First-principles data

DFT (PBEsol) run on polar o-HfO2 with 18.8% of the cations replaced by In and 4.69% of the O sites left vacant as compensation, zero pressure, single Hf26In6O61 SQS realization, lowest switching path found with all atoms free to move independently, 32 f.u. (remark: not checked against measurements) finished: switching barrier = 44.3 meV per formula unit
B2GP-PLYP-D3(BJ)//ωB97X-D3(BJ) run on the gas-phase dissociative electron attachment e⁻ + RhCp(CO)2 → RhCp(CO)⁻ + CO (remark: not checked against measurements) finished: thermochemical threshold energy at 0 K = 0.89 eV
r2SCAN meta-GGA run on amorphous In-Ga-Zn oxide (In:Ga:Zn = 1:2:1), O atom (bonded to 1 In and 2 Ga; 2.62 Å from the defect) at an O vacancy holding one H (charge +1; as H on metal; the missing O was bonded to 1 In, 2 Ga and 1 Zn; nearest metals Ga at 1.8 Å, In at 2.0 Å, Ga at 2.5 Å, Zn at 2.6 Å and Ga at 3.7 Å) (remark: such values missed their lab check; a learned potential made the glass) finished: quadrupole coupling C_Q of ¹⁷O = 5.83 MHz, field-gradient asymmetry η = 0.37
HSE06 + Boltzmann transport with a constant relaxation time run on MoNiP8 (molybdenum nickel phosphide) (P-31c, no. 163), relaxed using the r2SCAN functional (remark: the same calculation in r2SCAN missed its lab check on Hall coefficients for a constant mean free path; its Fermi surface is small, so slight doping could change this greatly; this method found a gap on its coarse mesh, which may be false; the mean Hall coefficient's sign depends on the scattering that is assumed) finished: ordinary weak-field Hall coefficient at 295 K (negative if electron-like) (field along a) = -11.7 ×10⁻¹⁰ m³/C, ordinary weak-field Hall coefficient at 295 K (negative if electron-like) (field along c) = 85.0 ×10⁻¹⁰ m³/C, ordinary weak-field Hall coefficient at 295 K (negative if electron-like) (averaged over directions) = 20.5 ×10⁻¹⁰ m³/C
BEEF-vdW on rev-vdW-DF2 geometries run on bare Ag(111) surface, ordered monolayer of the thiol C12H26S (R-SH → RS* + ½ H2, R = dodecyl) (remark: this kind of calculation missed its lab check; without the metal adatoms that real thiolates bind) finished: packing density with the lowest energy per molecule (out of 3.97, 4.63 and 5.56) = 4.63 molecules/nm²
r²SCAN+rVV10//rev-vdW-DF2 run on the reaction CO2* → CO* + O* on Si-terminated CoSi2(111) precovered with 3.6 CO per nm², 1.12 nm² cell (remark: the same calculation in rev-vdW-DF2 missed its lab check on clean surfaces' barriers) finished: activation barrier from the adsorbed reactant = 0.98 eV, reverse activation barrier from the separately adsorbed products = 0.33 eV, energy of the transition state less that on the clean surface, both relative to the gas = -0.21 eV
PBEsol ΔSCF on r²SCAN+rVV10 geometries run on amorphous SiO2 with 4.1 OH per nm², Si atom (in Cl4HOSi2; bonded to O, Cl and Si, and to O of the surface) of the adsorbed product of the step O-Si(SiCl3)Cl2* + H2O → O-Si(SiCl3)Cl(OH)* + HCl (earlier: Si2Cl6 binds at O-H and loses Cl as HCl; SiCl3 = trichlorosilyl), coverage 0.69 per nm² (remark: its lab check passed, but had no case like this; one small patch, and a learned potential made the glass; the surface is metastable, as it has a lower form; the product may have lower forms) finished: core-level Si 2p3/2 binding energy (from the vacuum level of the adsorbate-free surface, calibrated to one measured line) = 107.89 eV, core-level Si 2p3/2 binding-energy shift (relative to the substrate's own line) = -0.70 eV
HSE06 hybrid DFT run on substrate-free 1L 2H-MoSe2 with one Si adatom (remark: the same atoms are lower as another defect; such values missed their lab check) finished: transition level above valence band (+1/0) = 0.94 eV, transition level below conduction band (+1/0) = 1.04 eV, transition level relative to the vacuum level (+1/0) = -4.79 eV